amorphous SiO2 with a surface OH density of 4.1 nm⁻², O atom (in CH2O; bonded to C, and to Si of the surface) of reacted HCHO (inserted into a surface Si-O bond), adsorption density 0.69 nm⁻² / PBEsol ΔSCF on r²SCAN+rVV10 geometries (remark: its lab check passed, but had no case like this; one small patch, and a learned potential made the glass; the surface is metastable, as it has a lower form; other products may be lower) / O 1s core-level binding energy (CLBE, from the surface's pre-adsorption vacuum level, aligned to one measured peak) 538.48 eV / O 1s binding energy shift relative to the substrate peak 0.32 eV
amorphous InGaZnO4 (a-InGaZnO4), Zn atom (bonded to 4 O; 2.64 Å from the defect) at an O vacancy (charge 0; the missing O was bonded to 1 Ga and 3 Zn; nearest metals Zn at 1.7 Å, Zn at 1.8 Å, Ga at 1.8 Å, Zn at 2.6 Å and In at 3.4 Å) / HSE06 on r²SCAN geometries (remark: such values missed their lab check; a learned potential made the glass) / ⁶⁷Zn quadrupolar coupling constant C_Q -23.8 MHz